| Crystal | Symmetry | Case | Method | Remark | Result |
|---|---|---|---|---|---|
| monoclinic ordered Sn0.4Si0.1Ge0.5 | Cm | - | r²SCAN | - | lattice constant a 14.08 Å; lattice constant b 4.239 Å; lattice constant c 10.44 Å |
| rhombohedral Ti2PdCu2Zn2 | R-3m | - | r²SCAN | - | lattice constant a 4.264 Å; lattice constant c 18.50 Å |
| orthorhombic Ta3MnSe8 | Imm2 | - | r²SCAN+rVV10 | not the ground state | lattice constant a 3.464 Å; lattice constant b 25.38 Å; lattice constant c 5.949 Å |
| TaVCrC2 | R3m | N substituting for C (next to 3 Ta and 3 V), 1 in 14 | r²SCAN | - | lattice constant a 2.984 Å; lattice constant c 20.67 Å; mean distance from the doped site to its 6 nearest neighbours 2.124 Å; change in volume per atom -0.277 % |